Calculated properties

Crystal  Space group  Theory  Result
TlMnO$_3$  C2/c, #15  r2SCAN+U shifted to the HSE06 gap  589 nm refractive index along an indicatrix axis inclined at 55° to a 2.78; refractive index along the b axis at 589 nm 3.33; n(589 nm) at 19° from c 3.42
EuHf(BO$_3$)$_2$  R-3, #148  r²SCAN  number of electrons in occupied 2p states per B atom 1.0; DOS-weighted average of E − E$_{VBM}$ over occupied B 2p states -8.83 eV; number of electrons in occupied 2p states per O atom 4.9; DOS-weighted average of E − E$_{VBM}$ over occupied O 2p states -7.11 eV